DFT results

Task: estimate the transition-state theory on PBEsol result for a single Co adatom on Al(111) with Bi in a quarter of its top layer (remark: not checked against measurements; the adatom is metastable, as it's lower once it enters or rearranges the surface; the adatom is partly embedded, or the surface buckles under it; the added element's arrangement is assumed; the prefactor is assumed, and may be tenfold off).
Answer: rate constant kex(25 °C) per path for exchange with a surface atom 3.2e+10 s⁻¹ and rate constant kex(100 °C) per path for exchange with a surface atom 1.2e+11 s⁻¹

Task: estimate the transition-state theory on PBEsol with r²SCAN+rVV10's prefactor result for an isolated Pt adatom on Cu(110) under 1.5% biaxial compressive strain (remark: not checked against measurements; the prefactor is assumed, and may be tenfold off).
Answer: rate constant kex(25 °C) per path for exchange with a surface atom 8.5e+07 s⁻¹, rate constant kex(100 °C) per path for exchange with a surface atom 6.4e+08 s⁻¹, rate constant kex(250 °C) per path for exchange with a surface atom 6.3e+09 s⁻¹ and rate constant kex(400 °C) per path for exchange with a surface atom 2.2e+10 s⁻¹